Formula; Symmetry; Method; ⟨ω_p⟩ [eV]
tetragonal Sr7Tl6Br2; No. 139; r2SCAN+rVV10, from the Fermi surface; 4.15
cubic TiCoIrBe; No. 216; r2SCAN, from the Fermi surface; 1.18